DFT results

- ordered Hg0.25Cd0.75Se [P-43m]: r2SCAN-L computed minimum direct band gap 0.401 eV